DFT results

- D019 Ti₃Ga [P6₃/mmc, #194]: GGA-PBE heat of formation -0.3 eV per atom
- GaAl₄As₅ [Cm, #8], uniaxially strained by -1% along [001]: PBE0@PBE calculated minimum direct energy gap 3.003 eV
- TiHfCN [R3m], +3.6% uniaxial strain along [1-100]: GGA-PBEsol mean density of states in a window of roughly ±0.2 eV centred on EF 0.311 states/eV per atom, average band velocity magnitude at EF 6.315 10⁵ m/s
- GeSi₂O₆ [C2, #5], uniaxially strained by -1.2% along [001]: rigid-ion Morse (force field) total energy per atom referenced to zero strain 0.488 meV per atom, uniaxial stress (tension positive) -0.942 GPa
- cubic SrHfO₃ [Pm3̄m, #221], at p = 3 GPa: GGA-PBE cell volume per atom 14 A^3/atom
- antiperovskite ZnCo₃C, ferromagnetic: rSCAN magnetization M 0.8 μB/atom
- InAlSb₂ [Pmn2₁, #31], +1.5% isotropic strain within the (100) plane: SevenNet-l3i5 (machine-learned potential) (remark: without LO-TO splitting) highest Γ-point phonon frequency 252 cm-1
- Hf3ZrO8 [I-42m], +1% biaxial strain in the (001) plane: GGA-PBE (remark: doubtful) reciprocal of the direction-averaged inverse hole effective mass 1.514 m₀
- cubic NaAsF6 [Fm-3m], on the lattice of NaPF6: GGA-PBEsol (remark: doubtful) lowest Γ-point phonon frequency excluding acoustic modes (imaginary reported as negative) -77.25 cm-1
- Sn2Se3Te [Pmn21]: MACE-MPA-0 (machine-learned potential) (remark: doubtful: it includes the strain energy of another functional's geometry) heat of formation -0.1 eV per atom
- HgZnTe₂ [P3m1, #156]: GGA-PBE cell volume per atom 33 A^3/atom
- RuPb₂TaO₆ [Fm3̄m, #225], -2% isotropic strain within the (111) plane: GGA-PBE mean density of states in a window of roughly ±0.2 eV centred on EF 0.329 states/eV per atom, spin polarization near EF -80.41 %, highest spin magnetic moment among all atomic sites 0.757 μ_B, total energy per atom referenced to zero strain 7.175 meV per atom, mean in-plane stress (negative in compression) -4.348 GPa
- ZrNbO₄ [P4̄m2, #115], -1.5% isotropic strain within the (001) plane: r²SCAN total energy per atom referenced to zero strain 9.737 meV per atom, mean in-plane stress (negative in compression) -9.340 GPa
- FeCo₂Ni [Pmmm, #47]: GGA-PBE mean density of states in a window of roughly ±0.2 eV centred on EF 1.104 states/eV per atom, average band velocity magnitude at EF 2.581 10⁵ m/s, spin polarization near EF -69.82 %, highest spin magnetic moment among all atomic sites 2.467 μ_B
- HT-clinoenstatite MgSiO₃, uniaxially strained by -1% along [010]: GGA-PBEsol reciprocal of the direction-averaged inverse hole effective mass 3.323 m₀, total energy per atom referenced to zero strain 0.482 meV per atom, uniaxial stress (tension positive) -1.211 GPa
- AuCl, sheet, +1% biaxial strain in its plane: HSE valence band maximum below the vacuum level 6.6 eV